Calculated properties

DFT (PBEsol) gives a single P adatom on the Ir(100) surface (remark: not checked against measurements) an Ead, free-atom reference (negative for exothermic adsorption) of -6.986 eV.
RPBE gives a single P adatom on Pd(100) (remark: not checked against measurements; the program warned about an electronic state; the slab's magnetism may be an artefact) an Ead, free-atom reference (negative for exothermic adsorption) of -5.811 eV.
r2SCAN+rVV10 gives a single W adatom on Al(111) under 1.5% of biaxial tension (remark: this method missed its lab check on metal adatoms) an Ead, free-atom reference (negative for exothermic adsorption) of -3.800 eV.
DFT (PBEsol) gives a single molybdenum adatom on gold (111) subjected to 1.5% in-plane biaxial compression (remark: the same calculation in r2SCAN+rVV10 missed its lab check on metal adatoms; the adatom is metastable, as it's lower once it enters or rearranges the surface) an Ead, free-atom reference (negative for exothermic adsorption) of -2.828 eV.